Computed values

crystal & space group & system & functional & result \\
\hline
Na3IrCl6 & P21/c & 193Ir Mössbauer spectrum & r2SCAN meta-GGA & isomer shift (IS) at the Ir site relative to Ir metal -2.11 mm/s \\
Fe$_{2}$Ni$_{5}$Pd$_{5}$ & C2/m & - & r2SCAN meta-GGA & average Bader charge of Fe 0.68 e; average Bader charge of Ni 0.08 e; average Bader charge of Pd -0.35 e \\
vanadyl molybdate & Cm & - & r2SCAN+U+rVV10 & elastic stiffness constant C$_{44}$ 43.9 GPa; elastic stiffness constant C$_{55}$ 53.9 GPa; elastic stiffness constant C$_{66}$ 32.7 GPa; elastic stiffness constant C$_{15}$ -6.5 GPa; elastic stiffness constant C$_{25}$ 11.2 GPa; elastic stiffness constant C$_{35}$ 0.6 GPa \\
sodium bifluoride & Pnnm & - & r2SCAN meta-GGA & nearest-neighbour bond length d(H–F) 1.14 Å; nearest-neighbour bond length d(Na–F) 2.30 Å \\
Ti$_{4}$Nb$_{2}$C$_{3}$Sb$_{3}$ & C2/c & - & r2SCAN meta-GGA & average Bader volume per Ti atom 9.6 Å^3; average Bader volume per Nb atom 13.6 Å^3; average Bader volume per C atom 13.5 Å^3; average Bader volume per Sb atom 25.7 Å^3 \\
V$_{5}$Mo$_{4}$ & I4/mmm & - & r2SCAN meta-GGA & average Bader volume per V atom 11.7 Å^3; average Bader volume per Mo atom 17.3 Å^3 \\
CsNaRuCl$_{6}$ & C2 & - & r2SCAN+rVV10 & average Bader charge of Cs 0.90 e; average Bader charge of Na 0.88 e; average Bader charge of Ru 1.46 e; average Bader charge of Cl -0.54 e \\
Na$_{4}$ScPu$_{3}$Se$_{8}$ & R-3m & - & r2SCAN+rVV10 & basal-plane hole effective mass 40 m0 \\
C11H12O4 & P-1 & - & r2SCAN+rVV10 & distance to the convex hull 205 meV per atom; cohesive energy 4.92 eV atom⁻¹; ρ$_{calc}$ 1.48 g/cm³ \\
C$_{7}$H$_{9}$ClN$_{4}$O$_{4}$S & P-1 & - & r2SCAN+rVV10 & absolute value of eQV_zz/h at the chlorine nucleus 0.826 MHz; highest-frequency Cl NQR line 0.457 MHz \\
MgZn & Pnma & - & r2SCAN meta-GGA & absorptive part of the interband relative permittivity at 0.5 eV 56; absorptive part of the interband relative permittivity at 0.75 eV 47; absorptive part of the interband relative permittivity at 1 eV 47; absorptive part of the interband relative permittivity at 1.25 eV 44; absorptive part of the interband relative permittivity at 1.5 eV 41; absorptive part of the interband relative permittivity at 2 eV 34 \\
Ni4ZnSn & C2/m & 119Sn Mössbauer spectrum & r2SCAN meta-GGA & Sn Mössbauer isomer shift with respect to CaSnO$_{3}$ or SnO$_{2}$ 1.36 mm/s; Sn quadrupole splitting -0.69 mm/s; V$_{zz}$ at the Sn nucleus 7.57 ×10²¹ V/m²; Sn-site field-gradient asymmetry parameter 0.80 \\
Y2Pd2Ga3 & C2/m & - & r2SCAN meta-GGA & plasma energy 3.99 eV; root mean square (RMS) electron velocity on the Fermi surface 5.00 ×10⁵ m/s; resistivity–mean free path product (ρλ) 17.2 ×10⁻¹⁶ Ω m²; ħω_p,min 3.28 eV; highest plasma frequency ω$_{p}$ in any direction 4.31 eV; resistivity–mean free path product along the best axis 14.7 ×10⁻¹⁶ Ω m² \\
thorium selenite & P2$_{1}$/c & - & r2SCAN meta-GGA & elastic stiffness constant C$_{44}$ 34.8 GPa; elastic stiffness constant C$_{55}$ 19.4 GPa; elastic stiffness constant C$_{66}$ 26.4 GPa; elastic stiffness constant C$_{15}$ 7.6 GPa; elastic stiffness constant C$_{25}$ 11.5 GPa; elastic stiffness constant C$_{35}$ 3.8 GPa \\
Ti$_{4}$Ni$_{2}$As$_{3}$ & Amm2 & - & r2SCAN meta-GGA & 4p-projected electron count per As site in the occupied bands 3.9; band center ε_4p − E$_{F}$ of occupied As states -4.75 eV \\
RuIrO$_{4}$ & I4$_{1}$md & - & r2SCAN meta-GGA & plasma energy 1.98 eV; root mean square (RMS) electron velocity on the Fermi surface 2.77 ×10⁵ m/s; resistivity–mean free path product (ρλ) 39.5 ×10⁻¹⁶ Ω m²; ħω_p,min 1.42 eV; highest plasma frequency ω$_{p}$ in any direction 2.21 eV; resistivity–mean free path product along the best axis 35.7 ×10⁻¹⁶ Ω m² \\
C$_{12}$H$_{16}$CoN$_{2}$O$_{6}$ & C2/c & - & r2SCAN+rVV10 & average Bader charge of N -1.33 e; average Bader charge of H 0.22 e; average Bader charge of Co 1.43 e; average Bader charge of C 0.45 e; average Bader charge of O -1.27 e \\
HfTcFeSb & F-43m & Mössbauer hyperfine parameters of 57Fe & r2SCAN meta-GGA & Fe isomer shift δ (vs. α-Fe) 0.54 mm/s; Fe quadrupole splitting 0.00 mm/s \\
CeScNi$_{2}$Ge$_{2}$ & P-3m1 & - & r2SCAN meta-GGA & formation energy -0.82 eV atom⁻¹ \\
BaLuCuSe$_{2}$S & Cmcm & - & r2SCAN meta-GGA & a-axis electron effective mass 0.30 m0; electron effective mass along the b axis 0.67 m0; electron m* (∥ c) 0.82 m0 \\
Mg$_{2}$Rh$_{5}$B$_{2}$Sb & P4/mbm & - & r2SCAN meta-GGA & nearest-neighbour bond length d(Rh–B) 2.16 Å; nearest-neighbour bond length d(Rh–Sb) 2.67 Å; nearest-neighbour bond length d(Mg–B) 2.73 Å \\
Gd$_{3}$Ni$_{7}$B$_{2}$ & P6$_{3}$/mmc & - & r2SCAN meta-GGA & Gd 5d partial density of states at the Fermi level per eV per Gd atom 0.41; Gd 4f partial density of states at the Fermi level per eV per Gd atom 0.028; Ni 3d partial density of states at the Fermi level per eV per Ni atom 0.37; B 2p partial density of states at the Fermi level per eV per B atom 0.25 \\
CaMg$_{2}$Au$_{6}$ & Immm & - & r2SCAN meta-GGA & reflectance at 450 nm 62 %; reflectance at 550 nm 70 %; reflectance at 633 nm 69 %; reflectance at 650 nm 70 % \\
Ba$_{2}$RhZn$_{4}$ & I4/mmm & - & r2SCAN meta-GGA & V$_{zz}$ at the Ba nucleus -3.73 ×10²¹ V/m²; Ba-site field-gradient asymmetry parameter 0.00; absolute value of eQV_zz/h at the barium nucleus 21.3 MHz; highest-frequency Ba NQR line 10.6 MHz; V$_{zz}$ at the Rh nucleus 9.39 ×10²¹ V/m²; Rh-site field-gradient asymmetry parameter 0.00 \\